At the DFT (r2SCAN) level, a (100) slab of NbPt3 (space group Pmmn) (terminated by NbPt3 over NbPt3) shows a displacement of surface niobium atoms away from the middle of the slab of -0.16 Å and a displacement of surface platinum atoms away from the middle of the slab of 0.00 Å.